Calculated properties

Q: What does DD-PBE0 on HSE06 geometries give for Au on Si's site next to B on Si's site in diamond cubic Si (Fd-3m) (charge 0, spin 1, about C1 symmetry, nucleus: Si with 3 Si at 2.34 to 2.37 Å and 1 Au at 2.49 Å, 4.07 Å from the atom with the most spin) (remark: the ground state is unsure; the isotropic part lacks core polarization)?
A: The isotropic ²⁹Si hyperfine coupling a is -56.8 MHz and the axial ²⁹Si hyperfine coupling b (A∥ = a + 2b) is -13.1 MHz.